1. W replacing Si at the CoSi2(111)/graphene-bilayer coincidence interface (Si-terminated CoSi2), most stable site, one solute atom per 1.10 nm², matched at 3:7 surface cells, rotated by 10.9°, graphene strained by 0.1% and 0.1%: r²SCAN+rVV10 (remark: an idealized interface, with no sites tried inside the graphene) distance from the W solute to the nearest Co atom 2.31 angstrom, distance from the W solute to the nearest Si atom 2.59 angstrom, net Bader charge of the W solute 0.84 e, Voronoi volume V_V of solute W 13.8 Å³